Q: What does RPBE on rescaled r2SCAN geometries give for interstitial Ar in RuAl (space group Pm-3m) (most stable site, Ar next to 4 Al and 4 Ru, Ar taken from Ar gas) (remark: not checked against measurements; the small cell strains the interstitial, raising its energy)?
A: The heat of solution without zero-point correction is 11.61 eV and the heat of solution with the ZPE correction calculated in r2SCAN is 11.67 eV.

Q: What does RPBE on rescaled r2SCAN geometries give for hydrogen at an interstitial site (H$_\text{i}$) in TaN (tantalum nitride) (space group P$\bar{6}$2m) (energetically preferred site, H with 4 Ta and 6 N neighbors, referenced to H$_2$ gas) (remark: not checked against measurements)?
A: The heat of solution without zero-point correction is 1.04 eV and the heat of solution with the ZPE correction calculated in r2SCAN is 1.14 eV.

Task: estimate the r2SCAN+rVV10 on rescaled r2SCAN geometries result for one F atom captured by the N monovacancy in TiAlN$_2$ (space group I4$_1$/amd) (F next to 3 Al and 3 Ti, including the vacancy's formation, F taken from F2 gas, removed N referred to the pure element) (remark: not checked against measurements).
Answer: heat of solution without zero-point correction 0.27 eV and heat of solution with the ZPE correction calculated in r2SCAN 0.29 eV

Task: estimate the HSE06 on r2SCAN geometries result for an added Pb atom in a-SiCN:H (H content 39 at.%) (+1 charge state, Fermi level at the middle of the gap, averaged over supercells using the most stable site in each) (remark: not checked against measurements; the glass is a bond-switching model; charge or spin leaves the guest in some cells).
Answer: insertion energy relative to an isolated Pb atom -0.40 eV

Q: What does RPBE on r2SCAN geometries give for a zirconium dopant on a copper site (ZrCu) in CuAl$_2$ (copper dialuminide) (space group I4/mcm) (chemical potentials bounded by the elemental phases or spontaneous vacancy formation, competing compounds not considered) (remark: not checked against measurements)?
A: The defect formation energy of dissolved Zr, Cu-rich chemical potentials, bulk Zr reference is 1.48 eV and the defect formation energy of dissolved Zr, Al-rich chemical potentials, bulk Zr reference is 1.03 eV.

Q: What does RPBE on r2SCAN geometries give for a manganese dopant on a tungsten site (MnW) in WC (tungsten carbide) (space group P$\bar{6}$m2) (chemical potentials bounded by the elemental phases or spontaneous vacancy formation, competing compounds not considered) (remark: not checked against measurements)?
A: The defect formation energy of dissolved Mn, W-rich chemical potentials, bulk Mn reference is 1.10 eV and the defect formation energy of dissolved Mn, C-rich chemical potentials, bulk Mn reference is 0.70 eV.

Task: estimate the RPBE on r2SCAN geometries result for a ruthenium dopant on a titanium site (RuTi) in TiTaN$_2$ (space group I4$_1$/amd) (alloy with ordered site occupancies) (remark: not checked against measurements).
Answer: dissolution energy of Ru with elemental bulk Ru and Ti as reference states 4.43 eV

Q: What does DFT (r2SCAN) give for a titanium dopant on a tungsten site (TiW) in WN (tungsten mononitride) (space group Pm$\bar{3}$m) (chemical potentials bounded by the elemental phases or spontaneous vacancy formation, competing compounds not considered) (remark: not checked against measurements)?
A: The defect formation energy of dissolved Ti, W-rich chemical potentials, bulk Ti reference is -1.51 eV and the defect formation energy of dissolved Ti, N-rich chemical potentials, bulk Ti reference is -2.47 eV.

Q: What does DFT (r2SCAN) give for copper at an interstitial site (Cu$_\text{i}$) in TiC (titanium carbide) (space group Fm$\bar{3}$m) (remark: not checked against measurements; it pushes an atom of C off its site)?
A: The Cu defect formation energy (reference: elemental bulk Cu) is 5.72 eV.

Q: What does PBEsol on rescaled r2SCAN geometries give for carbon at an interstitial site (C$_\text{i}$) in Pt (platinum) (space group Fm$\bar{3}$m) (energetically preferred site, surrounded by 4 Pt, C chemical potential set by diamond) (remark: the same calculation in r2SCAN missed its lab check on heats of solution; run without spin, though r2SCAN would give the crystal moments)?
A: The heat of solution without zero-point correction is 1.91 eV.

Task: estimate the r2SCAN+rVV10 on rescaled r2SCAN geometries result for oxygen at an interstitial site (O$_\text{i}$) in TiSi$_2$ (titanium disilicide) (space group Fddd) (preferred site, O chemical potential from O$_2$(g)) (remark: not checked against measurements).
Answer: heat of solution without zero-point correction -1.14 eV and heat of solution with the ZPE correction calculated in r2SCAN -1.11 eV

Q: What does DFT (r2SCAN) give for amorphous HfSiO$_4$ with one added Mo atom (+1 charge state, Fermi level at the middle of the gap, averaged over supercells using the most stable site in each) (remark: not checked against measurements; a learned potential made the glass)?
A: The formation energy in the Mo-rich limit (bulk Mo reference) is 2.44 eV and the insertion energy relative to an isolated Mo atom is -3.17 eV.

Task: estimate the DFT (r2SCAN) result for an added Sc atom in a-SiCN:H (H content 39 at.%) (+3 charge state, Fermi level at the middle of the gap, averaged over supercells using the most stable site in each) (remark: not checked against measurements; the glass is a bond-switching model; the glass settled further in some cells).
Answer: formation energy in the Sc-rich limit (bulk Sc reference) 3.09 eV and insertion energy relative to an isolated Sc atom -0.92 eV

Q: What does r2SCAN+rVV10 on rescaled r2SCAN geometries give for one C atom captured by the N monovacancy in ZrN (zirconium nitride) (space group Fm$\bar{3}$m) (C coordinated by 6 Zr, vacancy formation energy included, C from CH$_4$ releasing H$_2$, removed N referenced to elemental N) (remark: not checked against measurements)?
A: The heat of solution without zero-point correction is 2.77 eV and the heat of solution with the ZPE correction calculated in r2SCAN is 2.21 eV.

Q: What does DD-PBE0 on r2SCAN geometries give for an extra Cu atom in amorphous CaMgSi2O6 (charge -1, Fermi level at mid-gap, mean over cells' lowest sites) (remark: not checked against measurements; a learned potential made the glass)?
A: The insertion energy relative to an isolated Cu atom is 1.03 eV.

Task: estimate the DFT (r2SCAN) result for an extra K atom in amorphous ZrSiO4 (charge +1, Fermi level at mid-gap, mean over cells' lowest sites) (remark: not checked against measurements; a learned potential made the glass).
Answer: formation energy in the K-rich limit (bulk K reference) -3.20 eV and insertion energy relative to an isolated K atom -4.05 eV